Simulation summary

crystal	case	theory	remark	result
SiCl3N(CH3)2* → SiCl2N(CH3)2* + Cl* on the Ni/Si-terminated NiSi(010) surface (lattice parameters b < a < c)	-	harmonic transition-state theory on rev-vdW-DF2	this method missed its lab check on barriers	log10 of the forward rate coefficient in s⁻¹ at 200 °C 9.5; log10 of the forward rate coefficient in s⁻¹ at 300 °C 9.8; log10 of the forward rate coefficient in s⁻¹ at 400 °C 10.0; log10(k_rev/s⁻¹) at 300 °C, per site at unit coverages -1.5; log10 of the reactive sticking coefficient at 300 °C -2.2
CH2CHCH2* → CH2CHCH* + H* step on a RhSi(011) surface (MnP type, b < a < c) terminated by Si and precovered with 10.1 Si atoms per nm²	1.58 nm² surface supercell	harmonic transition-state theory on RPBE//rev-vdW-DF2	the surface itself rearranges; an adsorbed state may be short-lived; the search may have missed a lower arrangement of the layer	log10 of the forward rate coefficient in s⁻¹ at 200 °C -4.2; log10 of the forward rate coefficient in s⁻¹ at 300 °C -1.1; log10 of the forward rate coefficient in s⁻¹ at 400 °C 1.1
surface reaction MoOCl4_ads → MoOCl3_ads + Cl_ads on Mo(321) with 5.4 × 10¹⁴ cm⁻² of preadsorbed Si	1.11 nm² surface supercell	harmonic transition-state theory on r2SCAN+rVV10//rev-vdW-DF2	the same calculation in rev-vdW-DF2 missed its lab check on clean surfaces' barriers; it may split as it lands; may be too fast, as any rise to the separated fragments isn't counted; further bonds break past the saddle	log10 of the forward rate coefficient in s⁻¹ at 200 °C 11.4; log10 of the forward rate coefficient in s⁻¹ at 300 °C 11.6; log10 of the forward rate coefficient in s⁻¹ at 400 °C 11.8
reaction Ti(C6H6)2* → Ti(cyclo[CCHCHCHCHCH])(C6H6)* + H* on Si-terminated C54-TiSi2(111) precovered with 3.9 N(CH3)2 per nm²	1.82 nm² surface supercell	harmonic transition-state theory on RPBE//rev-vdW-DF2	the surface itself rearranges; the layer rearranges into a higher form than its reference, and a lower one may exist; the search may have missed a lower arrangement of the layer; may be too fast, as any rise to the separated fragments isn't counted; the reactant is unbound in this method, so this means little	log10 of the forward rate coefficient in s⁻¹ at 200 °C -26.0; log10 of the forward rate coefficient in s⁻¹ at 300 °C -19.6; log10 of the forward rate coefficient in s⁻¹ at 400 °C -15.1
reaction Ru(CH3C(O)CHC(CH2)O)(acac)(CO)2* → Ru(acac)(CO)2* + CH3C(O)CHC(CH2)O* on Ru(0001)	acac: acetylacetonate	harmonic transition-state theory on optB88-vdW//rev-vdW-DF2	the same calculation in rev-vdW-DF2 missed its lab check on barriers; the barrier may be far too high, as the top wasn't joined to the reactant; no saddle, as the path falls straight to the products	log10 of the forward rate coefficient in s⁻¹ at 200 °C 7.3; log10 of the forward rate coefficient in s⁻¹ at 300 °C 8.3; log10 of the forward rate coefficient in s⁻¹ at 400 °C 8.9
Ir(c-CCHCHCHCH)* → Ir* + c-CCHCHCHCH* on Ir(111)	-	harmonic transition-state theory on r2SCAN+rVV10//rev-vdW-DF2	the same calculation in rev-vdW-DF2 missed its lab check on barriers; an adsorbate's ring lies on the surface, and has nearly left its metal	log10 of the forward rate coefficient in s⁻¹ at 200 °C 1.6; log10 of the forward rate coefficient in s⁻¹ at 300 °C 3.7; log10 of the forward rate coefficient in s⁻¹ at 400 °C 5.1
AlI4* → AlI3* + I* on η2-CuAl(001) (Al/Cu-terminated, axis convention b < c < a)	-	harmonic transition-state theory on RPBE//rev-vdW-DF2	-	log10 of the forward rate coefficient in s⁻¹ at 200 °C 11.8; log10 of the forward rate coefficient in s⁻¹ at 300 °C 11.9; log10 of the forward rate coefficient in s⁻¹ at 400 °C 11.9; log10(k_rev/s⁻¹) at 300 °C, per site at unit coverages 9.1
CHCCHC* → CCHCC* + H* on Si-terminated HfSi(210) (b < c < a)	-	harmonic transition-state theory on RPBE//rev-vdW-DF2	-	log10 of the forward rate coefficient in s⁻¹ at 200 °C -0.1; log10 of the forward rate coefficient in s⁻¹ at 300 °C 2.3; log10 of the forward rate coefficient in s⁻¹ at 400 °C 4.0; log10(k_rev/s⁻¹) at 300 °C, per site at unit coverages 7.8
the reaction AlH(CH3)2I* → AlH(CH3)I* + CH3* on Al/Cu-terminated θ-CuAl2(101)	-	harmonic transition-state theory on r2SCAN+rVV10//rev-vdW-DF2	the same calculation in rev-vdW-DF2 missed its lab check on barriers; a bond is so stretched that an adsorbate may be little more than its pieces; the surface itself rearranges; the barrier may be far too high, as the path may not begin at the reactant's lowest pose	log10 of the forward rate coefficient in s⁻¹ at 200 °C 1.5; log10 of the forward rate coefficient in s⁻¹ at 300 °C 3.3; log10 of the forward rate coefficient in s⁻¹ at 400 °C 4.6
AlCl2 + NiCl2 → AlCl3 + NiCl reaction with all species adsorbed on Al-terminated NiAl(100)	-	harmonic transition-state theory on rev-vdW-DF2	this method missed its lab check on barriers; the saddle has no imaginary mode on a rigid slab; the saddle is only one stage's, and another may be higher; DFT didn't follow the whole path	log10 of the forward rate constant in site⁻¹ s⁻¹ at 200 °C and unit coverages 9.7; log10 of the forward rate constant in site⁻¹ s⁻¹ at 300 °C and unit coverages 10.2; log10 of the forward rate constant in site⁻¹ s⁻¹ at 400 °C and unit coverages 10.6; log10(k_rev/s⁻¹) at 300 °C, per site at unit coverages 9.1
dissociation of adsorbed SiH3SiHSiH3 to adsorbed SiH3SiH and SiH3 on Sc/Si-terminated ScSi(010) (c < a < b setting)	-	harmonic transition-state theory on r2SCAN+rVV10//rev-vdW-DF2	the same calculation in rev-vdW-DF2 missed its lab check on barriers	log10 of the forward rate coefficient in s⁻¹ at 200 °C 9.5; log10 of the forward rate coefficient in s⁻¹ at 300 °C 10.0; log10 of the forward rate coefficient in s⁻¹ at 400 °C 10.3; log10(k_rev/s⁻¹) at 300 °C, per site at unit coverages 4.4
Al(CH3)F* → Al(CH3)* + F* on Al/Ru-terminated RuAl(110)	-	harmonic transition-state theory on RPBE//rev-vdW-DF2	-	log10 of the forward rate coefficient in s⁻¹ at 200 °C 8.6; log10 of the forward rate coefficient in s⁻¹ at 300 °C 9.6; log10 of the forward rate coefficient in s⁻¹ at 400 °C 10.3; log10(k_rev/s⁻¹) at 300 °C, per site at unit coverages 13.1
reaction Ru(CO)4* → Ru(CO)3* + CO* on Ru/Si-terminated CsCl-type RuSi(110) precovered with 4.1 I per nm²	0.97 nm² surface supercell	harmonic transition-state theory on RPBE//rev-vdW-DF2	the saddle has no imaginary mode on a rigid slab; the saddle is mainly another motion than the bond's breaking; may be too fast, as any rise to the separated fragments isn't counted	log10 of the forward rate coefficient in s⁻¹ at 200 °C 9.7; log10 of the forward rate coefficient in s⁻¹ at 300 °C 10.2; log10 of the forward rate coefficient in s⁻¹ at 400 °C 10.5; common logarithm of the reaction probability per surface collision from the gas phase at 300 °C, layer blocking not included -9.0
Si2Cl6* dissociation to 2 SiCl3* on the Si termination of NbSi2(10-12), precovered with 13.7 Si per nm²	1.53 nm² surface supercell	harmonic transition-state theory on rev-vdW-DF2	this method missed its lab check on clean surfaces' barriers; the layer has a lower arrangement that the search missed; DFT didn't follow the whole path; may be too fast, as any rise to the separated fragments isn't counted	log10 of the forward rate coefficient in s⁻¹ at 200 °C 5.8; log10 of the forward rate coefficient in s⁻¹ at 300 °C 7.0; log10 of the forward rate coefficient in s⁻¹ at 400 °C 7.8; log10 of the reactive sticking coefficient at 300 °C -5.0
reaction Rh(MeCp)(chd)* → Rh(chd)* + (MeCp)* on Rh(211) precovered with 7.9 NH per nm²	1.78 nm² cell, chd: 1,3-cyclohexadiene	harmonic transition-state theory on r2SCAN+rVV10//rev-vdW-DF2	the same calculation in rev-vdW-DF2 missed its lab check on clean surfaces' barriers; getting through the layer probably has a higher barrier; the slab's lower magnetic state isn't used; may be too fast, as any rise to the separated fragments isn't counted	log10 of the forward rate coefficient in s⁻¹ at 200 °C 6.3; log10 of the forward rate coefficient in s⁻¹ at 300 °C 7.1; log10 of the forward rate coefficient in s⁻¹ at 400 °C 7.7; common logarithm of the reaction probability per surface collision from the gas phase at 300 °C, layer blocking not included -0.3
splitting of Ir(C2H4)* into Ir* and C2H4* on Al/Ir-terminated IrAl(110) precovered by 5.9 AlCl per square nanometre	1.02 nm² surface supercell	harmonic transition-state theory on RPBE//rev-vdW-DF2	the layer rearranges into a higher form than its reference, and a lower one may exist; only an estimate, as no saddle converged	log10 of the forward rate coefficient in s⁻¹ at 200 °C -11.7; log10 of the forward rate coefficient in s⁻¹ at 300 °C -7.5; log10 of the forward rate coefficient in s⁻¹ at 400 °C -4.6
dissociation of adsorbed SiH3CH3 into adsorbed SiH2CH3 and H on the Ta-covered, Si-terminated TaSi2(10-12) surface (17.7 Ta nm⁻²)	1.53 nm² surface supercell	harmonic transition-state theory on RPBE//rev-vdW-DF2	it may split as it lands; the layer has a lower arrangement that the search missed; further bonds break past the saddle	log10 of the forward rate coefficient in s⁻¹ at 200 °C 8.9; log10 of the forward rate coefficient in s⁻¹ at 300 °C 9.7; log10 of the forward rate coefficient in s⁻¹ at 400 °C 10.2
surface reaction SiH2I2* → SiHI2* + H* on CoSi (100), Co/Si-terminated, carrying 1.9 EtCp per nm² beforehand	1.56 nm² surface supercell	harmonic transition-state theory on rev-vdW-DF2	this method missed its lab check on clean surfaces' barriers; it may split as it lands	log10 of the forward rate coefficient in s⁻¹ at 200 °C 11.3; log10 of the forward rate coefficient in s⁻¹ at 300 °C 11.7; log10 of the forward rate coefficient in s⁻¹ at 400 °C 11.9
SiH3Cl* → SiH2Cl* + H* on Cl-precovered, Si-terminated tetragonal WSi2(112) (8.0 Cl/nm²)	1.24 nm² surface supercell	harmonic transition-state theory on optB88-vdW//rev-vdW-DF2	the same calculation in rev-vdW-DF2 missed its lab check on clean surfaces' barriers; the surface itself rearranges; the layer has a lower arrangement that the search missed; the layer rearranges into a higher form than its reference, and a lower one may exist; may include a further rebuilding of the surface	log10 of the forward rate coefficient in s⁻¹ at 200 °C -2.7; log10 of the forward rate coefficient in s⁻¹ at 300 °C -0.2; log10 of the forward rate coefficient in s⁻¹ at 400 °C 1.6
bond scission of adsorbed SiH3SiHSiH3 that gives SiH3SiH* and SiH3* on the Si-terminated (110) surface of Mo5Si3	-	harmonic transition-state theory on r2SCAN+rVV10//rev-vdW-DF2	the same calculation in rev-vdW-DF2 missed its lab check on barriers	log10 of the forward rate coefficient in s⁻¹ at 200 °C 8.3; log10 of the forward rate coefficient in s⁻¹ at 300 °C 9.1; log10 of the forward rate coefficient in s⁻¹ at 400 °C 9.6; log10(k_rev/s⁻¹) at 300 °C, per site at unit coverages 0.2
Mo(NH3)(PF3)4* dissociation to Mo(PF3)4* + NH3* on β-Mo2N(001) (Mo/N termination)	-	harmonic transition-state theory on optB88-vdW//rev-vdW-DF2	the same calculation in rev-vdW-DF2 missed its lab check on barriers; further bonds break past the saddle	log10 of the forward rate coefficient in s⁻¹ at 200 °C 8.5; log10 of the forward rate coefficient in s⁻¹ at 300 °C 9.3; log10 of the forward rate coefficient in s⁻¹ at 400 °C 9.8
the reaction CH2CCH2* → CH2CCH* + H* on Co(0001)	-	harmonic transition-state theory on rev-vdW-DF2	this method missed its lab check on barriers; the program warned about an electronic state; the saddle is mainly another motion than the bond's breaking	log10 of the forward rate coefficient in s⁻¹ at 200 °C 10.8; log10 of the forward rate coefficient in s⁻¹ at 300 °C 11.2; log10 of the forward rate coefficient in s⁻¹ at 400 °C 11.4
the reaction ScCp2Cl* → ScCpCl* + (Cp)* on Al/Sc-terminated Al3Sc(111) precovered with 3.4 CH3CH(CH2)CH3 per nm²	2.03 nm² cell	harmonic transition-state theory on RPBE//rev-vdW-DF2	DFT didn't follow the whole path; may be too fast, as any rise to the separated fragments isn't counted; the reactant is unbound in this method, so this means little	log10 of the forward rate coefficient in s⁻¹ at 200 °C -36.2; log10 of the forward rate coefficient in s⁻¹ at 300 °C -28.0; log10 of the forward rate coefficient in s⁻¹ at 400 °C -22.2
CH3NN(ads) → CH2NN(ads) + H(ads) on the Pt(111) surface	-	harmonic transition-state theory on RPBE//rev-vdW-DF2	-	log10 of the forward rate coefficient in s⁻¹ at 200 °C -1.1; log10 of the forward rate coefficient in s⁻¹ at 300 °C 1.2; log10 of the forward rate coefficient in s⁻¹ at 400 °C 2.8; log10(k_rev/s⁻¹) at 300 °C, per site at unit coverages 2.5
reaction SiH3N(CH3)2* → SiH2N(CH3)2* + H* on Si-terminated IrSi(011) (axes b < a < c) precovered with 3.8 PF3 per nm²	1.57 nm² surface supercell	harmonic transition-state theory on rev-vdW-DF2	this method missed its lab check on clean surfaces' barriers; the layer rearranges into a higher form than its reference, and a lower one may exist; may be too fast, as any rise to the separated fragments isn't counted	log10 of the forward rate coefficient in s⁻¹ at 200 °C 9.0; log10 of the forward rate coefficient in s⁻¹ at 300 °C 9.6; log10 of the forward rate coefficient in s⁻¹ at 400 °C 10.1
reaction Zr(C2H4)Cp2Cl* → ZrCp2Cl* + C2H4* on Al-terminated D023-ZrAl3(110)	-	harmonic transition-state theory on RPBE//rev-vdW-DF2	a lower path, on which other bonds change too, may exist; the barrier may be far too high, as the path may not begin at the reactant's lowest pose	log10 of the forward rate coefficient in s⁻¹ at 200 °C 2.9; log10 of the forward rate coefficient in s⁻¹ at 300 °C 4.5; log10 of the forward rate coefficient in s⁻¹ at 400 °C 5.7; log10(k_rev/s⁻¹) at 300 °C, per site at unit coverages -0.2
reaction Ti(CH3)(NH2)Cp2* + H* → Ti(NH2)Cp2* + CH4* on N/Ti-terminated TiN(100)	-	harmonic transition-state theory on r2SCAN+rVV10//rev-vdW-DF2	the same calculation in rev-vdW-DF2 missed its lab check on barriers	log10 of the forward rate constant in site⁻¹ s⁻¹ at 200 °C and unit coverages 3.4; log10 of the forward rate constant in site⁻¹ s⁻¹ at 300 °C and unit coverages 5.1; log10 of the forward rate constant in site⁻¹ s⁻¹ at 400 °C and unit coverages 6.2; log10(k_rev/s⁻¹) at 300 °C, per site at unit coverages -10.2
the reaction MoI4* → MoI3* + I* on Si-terminated tetragonal MoSi2(112) precovered with 16.9 Si per nm²	1.24 nm² cell	harmonic transition-state theory on rev-vdW-DF2	this method missed its lab check on clean surfaces' barriers; the surface itself rearranges; the layer rearranges into a lower form than its reference; the layer has a lower arrangement that the search missed; counts from the reactant's rearranged layer; may be too fast, as any rise to the separated fragments isn't counted	log10 of the forward rate coefficient in s⁻¹ at 200 °C 9.7; log10 of the forward rate coefficient in s⁻¹ at 300 °C 10.2; log10 of the forward rate coefficient in s⁻¹ at 400 °C 10.6
the reaction Co(iPr-amd)2* → Co(CH3CH(CH3)NC(CH2)NCH(CH3)CH3)(iPr-amd)* + H* on Si-terminated CoSi2(111) precovered with 6.1 Co per nm²	1.49 nm² cell, iPr-amd: N,N'-diisopropylacetamidinate	harmonic transition-state theory on RPBE//rev-vdW-DF2	the program warned about an electronic state; may be too fast, as any rise to the separated fragments isn't counted; may be bound too weakly, as this method favours another spin; the reactant is unbound in this method, so this means little	log10 of the forward rate coefficient in s⁻¹ at 200 °C 0.8; log10 of the forward rate coefficient in s⁻¹ at 300 °C 2.6; log10 of the forward rate coefficient in s⁻¹ at 400 °C 4.0